Computed values

When a Si atom (in H3OSi; bonded to 2 H and O, and to O of the surface) of the adsorbed product of the step O-SiH3* + H2O → O-SiH2(OH)* + H2 (earlier: SiH3(NiPr2) binds at O-H and loses NiPr2 as HNiPr2) on am-InGaZnO4 with a surface OH concentration of 6.9 per nm² (adsorbed at an areal density of 0.86/nm²) is calculated with HSE06 ΔSCF on r2SCAN+rVV10 geometries (remark: not checked against measurements; one small patch, and a learned potential made the glass; the surface is metastable, as it has a lower form; the product may have lower forms), the chemical shift of the silicon 2p3/2 binding energy relative to silicon bound to 3 H and N in SiH3(NiPr2) vapour is -0.13 eV. When the SiH3Cl/Cu(111) adsorption system is calculated with rev-vdW-DF2 (remark: this method missed its lab check), the adsorption energy E_ads (negative = bound) is -0.39 eV and the formation energy E_f with respect to gaseous SiH4, HCl and H2 is -1.14 eV. When the gas-phase ion-pair formation e⁻ + Se(NMe2)(OH) → Se(NMe2)⁺ + OH⁻ + e⁻ is calculated with B2GP-PLYP-D3(BJ)//ωB97X-D3(BJ) (remark: not checked against measurements), the thermodynamic energy threshold E_thr at 0 K is 8.42 eV. We ran r2SCAN+rVV10 on scandium-doped ZrO2, antipolar orthorhombic phase (Pbca), 6.25% of cation sites doped, 1.56% of oxygen sites vacant as compensation (εxx = εyy = +2% referred to the polar phase's (111) plane, this phase's own lowest-energy orientation, one SQS realization, Zr30Sc2O63) (remark: not checked against measurements) and found that its computed band gap (counting any defect levels) is 3.95 eV. When an H atom (neighbours Zn at 1.75 Å (which has 3 O), Zn at 1.89 Å (3 O); nearest O at 2.49 and 2.60 Å; H at 1.96 Å) with the most spin in its sphere at an O vacancy holding two H (charge +1; as two H on metals; the missing O was bonded to 4 Zn; nearest metals Zn at 1.8 Å, Zn at 1.9 Å, Zn at 1.9 Å, Zn at 2.1 Å and Ga at 3.5 Å) in amorphous InGaZnO_x (In/Ga/Zn molar ratio 5/1/6) is calculated with HSE06 on r2SCAN geometries (remark: a learned potential made the glass; the structure isn't a minimum in HSE06; this form is never the stable one in HSE06), the ¹H Fermi contact hyperfine coupling is 767 MHz, the A_min(¹H) (hyperfine principal value of smallest magnitude) is 764 MHz, the ¹H hyperfine interaction along the principal axis of second-strongest coupling is 766 MHz and the A_max(¹H) (hyperfine principal value of largest magnitude) is 771 MHz. When the removal of one surface atom as SiCl4(g) on β-Si3N4(10-10) (bare starting surface) after loss of 2.3 N/nm² and uptake of 3 Cl per N lost (1.32 nm² supercell) is calculated with rev-vdW-DF2//r2SCAN+rVV10 (remark: not checked against measurements; a rebuilt layer, which a real surface needn't reach; an upper bound), the E_removal (easiest site found, any ligands from the surface) is 7.27 eV. We ran ωB97M-V with measured sublimation enthalpies on the reaction Rh(Me-amd)(CO)2(g) + N2H4(g) → Rh(s) + 4 HCN(g) + 2 CO(g) + 9/2 H2(g) (Me-amd: N,N'-dimethylacetamidinate) (remark: this method missed its lab check) and found that its heat of reaction at 298 K (ΔH) is 4.61 eV. When an H on metal at an O vacancy holding two H (charge +2) in am-In2O3 is calculated with LAK on r2SCAN geometries (remark: such values missed their lab check, which had only other elements; a learned potential made the glass), the average absolute value of C_Q(²H) across 4 sites is 0.047 MHz, the minimum magnitude of the ²H quadrupolar coupling constant C_Q over 4 sites is 0.035 MHz, the upper end of the range of ²H C_Q magnitudes at 4 sites is 0.055 MHz and the 1σ variation over 4 sites in the unsigned ²H NMR quadrupolar coupling C_Q is 0.009 MHz. When an O atom (bonded to 2 In, 1 Ga and 1 Zn at 1.89 to 2.29 Å) in amorphous InGaZnO_x (In/Ga/Zn molar ratio 3/1/1) (defect-free, melt-quenched sample 4) is calculated with HSE06 on r2SCAN geometries (remark: such values missed their lab check; a learned potential made the glass), the ¹⁷O quadrupole coupling C_Q (eQV_zz/h) is 2.56 MHz. When Al(CH3CH(CH2)CH3)2(EtCp) adsorbed on Al/Ir-terminated IrAl(110) is calculated with rev-vdW-DF2, the d(Al_ads–Ir_surf), shortest is 2.44 Å, the minimum Al-Al bond length between adsorbate and surface is 2.60 Å, the d(C_ads–Ir_surf), shortest is 2.21 Å, the d(C_ads–Al_surf), shortest is 2.34 Å, the max. Al-C bond length (adsorbate) is 2.51 Å and the d_max(C-C) within the adsorbate is 1.56 Å. When H on O's site in wurtzite ZnO [P63mc] (charge +1, no free-carrier scattering, 1e20 defects/cm³) is calculated with HSE06 (partly with r2SCAN force constants) + T-matrix and Boltzmann transport (remark: the same calculation in r2SCAN missed its lab check on dopants that give free carriers; the longest shear waves are probably too slow; rough, as an atom is too loosely held to be harmonic), the mean rate of pure mass-difference scattering of phonons by defects at 0.5 THz is 0.00055 ns⁻¹ and the mean rate of pure mass-difference scattering of phonons by defects at 1 THz is 0.0076 ns⁻¹. When the gas-phase reaction Cu(acac)(NH3) → Cu(acac) + NH3 (acac: acetylacetonato) is calculated with ωB97M-V//PBE0-D3(BJ) (remark: this method missed its lab check), the bond dissociation energy at 298 K (as an enthalpy) is 111.0 kJ/mol, the ΔrG (298 K, 1 bar) is 73 kJ/mol, the ΔrG (500 K, 1 bar) is 45 kJ/mol and the ΔrG (700 K, 1 bar) is 18 kJ/mol.